Calculated properties

rev-vdW-DF2 gives Si2H6 adspecies on the Si termination of TaSi2(10-12) (remark: an adsorbate has partly split) a zero-point energy change on adsorption of 0 eV, a net Bader charge on the adsorbate of -0.81 e, a work function change on adsorption (one adsorbate per 1.53 nm²) of -0.23 eV and a highest harmonic wavenumber of the adsorbate of 2120 cm-1. rev-vdW-DF2 predicts that Al(CH3)3 adsorbed on the Mo(110) surface (remark: some starts fell apart, so it may be short-lived) has a zero-point energy change on adsorption of -0.02 eV, a work function change on adsorption (one adsorbate per 1.12 nm²) of -0.65 eV and a highest harmonic wavenumber of the adsorbate of 3004 cm-1. rev-vdW-DF2 predicts that CH3OH adsorbed on the Co(0001) surface has a zero-point energy change on adsorption of 0.04 eV, a net Bader charge on the adsorbate of 0.00 e, a work function change on adsorption (one adsorbate per 0.85 nm²) of -0.91 eV and a highest harmonic wavenumber of the adsorbate of 3564 cm-1. rev-vdW-DF2 gives cyclic surface species [CH(SiH3)CHCHCHCH] on the Si termination of CoSi2(111) a zero-point energy change on adsorption of 0.02 eV, a net Bader charge on the adsorbate of -0.90 e, a work function change on adsorption (one adsorbate per 1.12 nm²) of -0.47 eV and a highest harmonic wavenumber of the adsorbate of 3107 cm-1. rev-vdW-DF2 gives atomic F adsorbed on Si-terminated hexagonal MoSi2(10-11) a zero-point energy change on adsorption of 0.05 eV, a net Bader charge on the adsorbate of -0.88 e, a work function change on adsorption (one adsorbate per 1.07 nm²) of 0.20 eV and a highest harmonic wavenumber of the adsorbate of 592 cm-1. rev-vdW-DF2 predicts that C2H4 adsorbed on the Al/Sc-terminated Al3Sc(111) surface has a zero-point energy change on adsorption of 0.01 eV, a net Bader charge on the adsorbate of -1.36 e, a work function change on adsorption (one adsorbate per 1.16 nm²) of -0.32 eV and a highest harmonic wavenumber of the adsorbate of 2983 cm-1. rev-vdW-DF2 gives CO2 adspecies on the Al termination of Al3Ti(110) a zero-point energy change on adsorption of -0.01 eV, a net Bader charge on the adsorbate of -1.76 e, a work function change on adsorption (one adsorbate per 1.4 nm²) of 0.31 eV and a highest harmonic wavenumber of the adsorbate of 1209 cm-1. rev-vdW-DF2 predicts that H2O adspecies on the Al termination of Al3Ta(110) has a zero-point energy change on adsorption of 0.07 eV, a net Bader charge on the adsorbate of -0.11 e, a work function change on adsorption (one adsorbate per 1.4 nm²) of -0.40 eV and a highest harmonic wavenumber of the adsorbate of 3581 cm-1. rev-vdW-DF2 predicts that CO adspecies on the Si termination of Mo5Si3(110) has a zero-point energy change on adsorption of 0.07 eV, a net Bader charge on the adsorbate of -0.42 e, a work function change on adsorption (one adsorbate per 1.01 nm²) of 0.17 eV and a highest harmonic wavenumber of the adsorbate of 1894 cm-1. rev-vdW-DF2 gives CH3OH adsorbed on the Co/Si-terminated CoSi(100) surface a zero-point energy change on adsorption of 0.06 eV, a net Bader charge on the adsorbate of 0.03 e, a work function change on adsorption (one adsorbate per 1.17 nm²) of -0.59 eV and a highest harmonic wavenumber of the adsorbate of 3572 cm-1. rev-vdW-DF2 gives CH3CH2CH3 on the Si/Ti-terminated C54 TiSi2(131) surface (a < b < c setting) a zero-point energy change on adsorption of 0.01 eV, a net Bader charge on the adsorbate of -0.03 e, a work function change on adsorption (one adsorbate per 1.11 nm²) of -0.46 eV and a highest harmonic wavenumber of the adsorbate of 3020 cm-1. rev-vdW-DF2 gives Al(CH3CH(CH2)CH3)2(CH2CHCH2) adsorbed on Al/Co-terminated CoAl(110) (remark: a bond is so stretched that an adsorbate may be little more than its pieces; the program warned about an electronic state; some starts fell apart, so it may be short-lived) a zero-point energy change on adsorption of -0.08 eV, a net Bader charge on the adsorbate of -0.12 e, a work function change on adsorption (one adsorbate per 1.6 nm²) of -0.49 eV and a highest harmonic wavenumber of the adsorbate of 3048 cm-1. rev-vdW-DF2 predicts that AlH2(acac) on Cu(111) (acac: acetylacetonate) (remark: some starts fell apart, so it may be short-lived) has a zero-point energy change on adsorption of -0.03 eV, a net Bader charge on the adsorbate of 0.29 e, a work function change on adsorption (one adsorbate per 0.9 nm²) of -1.46 eV and a highest harmonic wavenumber of the adsorbate of 3117 cm-1. rev-vdW-DF2 gives the cyclic adsorbate cyclo[C(CH3)CH2CH2CH2CH] on an Ir(111) slab a zero-point energy change on adsorption of -0.03 eV, a net Bader charge on the adsorbate of -0.06 e, a work function change on adsorption (one adsorbate per 1.03 nm²) of -0.95 eV and a highest harmonic wavenumber of the adsorbate of 2985 cm-1. rev-vdW-DF2 gives SiHF3 adsorbed on Ni/Si-terminated NiSi(010) (axes b < a < c) (remark: some starts fell apart, so it may be short-lived) a zero-point energy change on adsorption of -0.02 eV, a net Bader charge on the adsorbate of -0.15 e, a work function change on adsorption (one adsorbate per 1.16 nm²) of 0.56 eV and a highest harmonic wavenumber of the adsorbate of 1723 cm-1. rev-vdW-DF2 gives AlH3 adsorbed on Ni(111) a zero-point energy change on adsorption of 0.03 eV, a net Bader charge on the adsorbate of 0.42 e, a work function change on adsorption (one adsorbate per 0.85 nm²) of -0.64 eV and a highest harmonic wavenumber of the adsorbate of 1394 cm-1. rev-vdW-DF2 predicts that CH2CCH2 adsorbed on the Ru(10-11) surface has a zero-point energy change on adsorption of -0.03 eV, a net Bader charge on the adsorbate of -0.61 e, a work function change on adsorption (one adsorbate per 0.93 nm²) of -0.57 eV and a highest harmonic wavenumber of the adsorbate of 2986 cm-1. rev-vdW-DF2 predicts that AlCp adsorbed on Al/Ni-terminated NiAl(110) has a zero-point energy change on adsorption of 0.04 eV, a net Bader charge on the adsorbate of 0.81 e, a work function change on adsorption (one adsorbate per 0.94 nm²) of -0.92 eV and a highest harmonic wavenumber of the adsorbate of 3156 cm-1. rev-vdW-DF2 predicts that adsorbed cyclo[CH(SiH3)CHCHCHCH] on the Ni-terminated δ-Ni2Si(100) surface (axes b < a < c) has a zero-point energy change on adsorption of -0.02 eV, a net Bader charge on the adsorbate of -0.13 e, a work function change on adsorption (one adsorbate per 1.05 nm²) of -0.68 eV and a highest harmonic wavenumber of the adsorbate of 3111 cm-1. rev-vdW-DF2 predicts that RuCl3 adsorbed on Ru/Si-terminated CsCl-type RuSi(110) has a zero-point energy change on adsorption of 0.05 eV, a net Bader charge on the adsorbate of -1.01 e, a work function change on adsorption (one adsorbate per 0.97 nm²) of 0.89 eV and a highest harmonic wavenumber of the adsorbate of 351 cm-1. rev-vdW-DF2 gives H2 adsorbed on Si-terminated tetragonal WSi2(112) a zero-point energy change on adsorption of 0.03 eV, a net Bader charge on the adsorbate of -0.01 e, a work function change on adsorption (one adsorbate per 1.24 nm²) of -0.01 eV and a highest harmonic wavenumber of the adsorbate of 4261 cm-1. rev-vdW-DF2 predicts that RhI3 adsorbed on the Al/Rh-terminated RhAl(110) surface (remark: some starts fell apart, so it may be short-lived) has a zero-point energy change on adsorption of 0.02 eV, a net Bader charge on the adsorbate of -1.32 e, a work function change on adsorption (one adsorbate per 1.01 nm²) of -0.23 eV and a highest harmonic wavenumber of the adsorbate of 173 cm-1. rev-vdW-DF2 predicts that CH3CH(CH3)CH3 adspecies on the Al termination of RuAl(100) has a zero-point energy change on adsorption of -0.01 eV, a net Bader charge on the adsorbate of -0.09 e, a work function change on adsorption (one adsorbate per 1.07 nm²) of -0.19 eV and a highest harmonic wavenumber of the adsorbate of 2995 cm-1. rev-vdW-DF2 predicts that SiHF3 adspecies on the Si termination of NiSi2(111) has a zero-point energy change on adsorption of 0.02 eV, a net Bader charge on the adsorbate of -0.05 e, a work function change on adsorption (one adsorbate per 1.15 nm²) of 0.16 eV and a highest harmonic wavenumber of the adsorbate of 2285 cm-1.